{"formula": "polar orthorhombic hafnia", "sg": "Pca21", "case": "F_O-Sc_Hf complex, charge +1, spin 1/2, on the O site with 3 Hf at a mean 2.10 Å, about C1 symmetry, nucleus: Hf with 7 O at 2.03 to 2.24 Å, 2.24 Å from the atom with the most spin", "xc": "HSE06", "remark": "a lower, rearranged state exists; the electron may be partly the host's own; the isotropic part lacks core polarization", "Hf-177 isotropic HFCC [MHz]": -15.4, "¹⁷⁷Hf anisotropic hyperfine parameter b (A∥ = a + 2b) [MHz]": -0.66}
{"formula": "zircon-type hafnium orthosilicate", "case": "Si_Hf-Ti_Hf complex, charge -1, spin 1/2, about Cs symmetry, nucleus: Hf with 8 O at 2.13 to 2.33 Å, 3.47 Å from the atom with the most spin", "xc": "DD-PBE0 on HSE06 geometries", "remark": "hardly checked against measurements for such a metal; the isotropic part lacks core polarization", "Hf-177 isotropic HFCC [MHz]": 11.8, "¹⁷⁷Hf anisotropic hyperfine parameter b (A∥ = a + 2b) [MHz]": 0.48}
{"formula": "HfZrO4 (HZO)", "sg": "Pc", "case": "F_O-Y_Zr complex, polar orthorhombic phase, Hf and Zr in alternate (001) planes, charge -1, spin 1/2, on the O site with 1 Hf and 2 Zr at a mean 2.11 Å, about C1 symmetry, nucleus: Hf with 7 O at 2.05 to 2.25 Å, 3.24 Å from the atom with the most spin", "xc": "r²SCAN on HSE06 geometries", "remark": "hardly checked against measurements for such a metal; this charge is never the stable one; the isotropic part lacks core polarization", "Hf-177 isotropic HFCC [MHz]": -12.6, "¹⁷⁷Hf anisotropic hyperfine parameter b (A∥ = a + 2b) [MHz]": 2.27}